We ran DFT (r2SCAN) on BaF3 (P21/m) and found that its theoretical direct band gap deformation potential ∂E$_g$,dir/∂ln V is -0.58 eV, its relative change in magnetic moment per unit volumetric strain, (dM/M)/(dV/V) is -0.01 and its bulk modulus under hydrostatic loading is 45.4 GPa. We ran hybrid DFT (HSE06) on O$_3$Ti$_2$ (Immm, No. 71) and found that its theoretical band gap is 1.54 eV. Measurements on O3Ti2 (phase not stated) find a band gap of 0.2 eV (semiconducting phase below 390 K). We ran DFT (r2SCAN) on Ca$_4$N$_8$TaZr$_3$ (R$\bar{3}$m, No. 166) and found that its electron occupation of the 4d subshell per zirconium atom is 2.1, its centroid of the occupied Zr 4d PDOS (E$_F$ = 0) is -4.35 eV, its electron occupation of the 5d subshell per tantalum atom is 2.8, its centroid of the occupied Ta 5d PDOS (E$_F$ = 0) is -4.82 eV, its electron occupation of the 2p subshell per nitrogen atom is 4.4 and its centroid of the occupied N 2p PDOS (E$_F$ = 0) is -3.90 eV. We ran DFT (r2SCAN) on Au$_3$Ba$_2$Ga$_6$ (P$\bar{6}$2m, No. 189) and found that its reflection dip wavelength λ$_{dip}$ is 470 nm and its reflectivity at the dip is 50 %. We ran DFT (r2SCAN) on Zr3Ru3SiP2 (P-62m) and found that its Ru NQCC (absolute value) is 43.1 MHz, its highest ν$_{NQR}$(Ru) is 12.5 MHz, its principal component of the electric field gradient at the silicon site is -2.64 ×10²¹ V/m², its asymmetry parameter η of the Si EFG tensor is 0.00, its principal component of the electric field gradient at the phosphorus site is -2.09 ×10²¹ V/m² and its asymmetry parameter η of the P EFG tensor is 0.00. When Au$_6$Ba$_2$BiSi (R$\bar{3}$m, No. 166) is calculated with DFT (r2SCAN), the minimum Au–Si interatomic distance is 2.43 Å, the minimum Au–Bi interatomic distance is 3.00 Å and the minimum Ba–Au interatomic distance is 3.54 Å. When Mg2Ni3Sb (R-3m) is calculated with DFT (r2SCAN), the reflectance (λ = 450 nm) is 49 %, the reflectance (λ = 550 nm) is 50 %, the reflectance (λ = 633 nm) is 59 % and the reflectance (λ = 650 nm) is 60 %. We ran DFT (r2SCAN) on Ag$_7$AlZn$_4$ (C2/m, No. 12) and found that its crystallographic density D$_x$ is 9.06 g/cm3. We ran DFT (r2SCAN) on BaAuAlSn2 (I4mm) and found that its principal component of the electric field gradient at the barium site is 5.24 ×10²¹ V/m², its asymmetry parameter η of the Ba EFG tensor is 0.00, its Ba NQCC (absolute value) is 29.9 MHz, its highest ν$_{NQR}$(Ba) is 15.0 MHz, its principal component of the electric field gradient at the aluminum site is -2.16 ×10²¹ V/m² and its asymmetry parameter η of the Al EFG tensor is 0.00. We ran DFT (r2SCAN) on SrPd4In8 (I4/mmm) and found that its minimum Pd–In interatomic distance is 2.83 Å and its minimum Sr–In interatomic distance is 3.30 Å. We ran r2SCAN with spin–orbit coupling on Ga$_2$Mg$_3$S$_6$ (R3, No. 146) and found that its SOC-induced valence-band spin splitting is 4 meV and its spin-orbit-induced spin splitting in the conduction band is 0.00 meV. When Cu$_6$F$_{11}$O (P1, No. 1) is calculated with DFT (r2SCAN), the electron occupation of the 3d subshell per copper atom is 9.1, the occupied Cu 3d band center relative to the valence band maximum is -2.26 eV, the electron occupation of the 2p subshell per oxygen atom is 5.0, the occupied O 2p band center relative to the valence band maximum is -2.67 eV, the electron occupation of the 2p subshell per fluorine atom is 5.7 and the occupied F 2p band center relative to the valence band maximum is -4.45 eV. We ran r2SCAN+rVV10 shifted to the HSE06 gap on AuP$_{10}$ (P$\bar{1}$, No. 2) and found that its theoretical absorption onset relative to the band gap is 0.16 eV, its direct absorption onset at α = 10 μm⁻¹ is 2.35 eV, its absorption coefficient at 589 nm from direct transitions is 4.3 per μm and its ideal solar cell efficiency η (thickness L = 0.5 μm, direct absorption) is 25.4 %. When MnNa$_2$O$_4$Y (C2/c, No. 15) is calculated with r2SCAN+U, the energy above the convex hull is 70 meV/atom and the crystallographic density D$_x$ is 4.28 g/cm3. When Ba2Pt4AgSb3 (P-4m2) is calculated with DFT (r2SCAN), the crystallographic density D$_x$ is 10.7 g/cm3. When SrCoPdAl5 (Imm2) is calculated with DFT (r2SCAN), the average atomic basin volume of strontium from Bader analysis is 18.9 Å³, the average atomic basin volume of cobalt from Bader analysis is 31.4 Å³, the average atomic basin volume of palladium from Bader analysis is 34.0 Å³ and the average atomic basin volume of aluminum from Bader analysis is 12.2 Å³.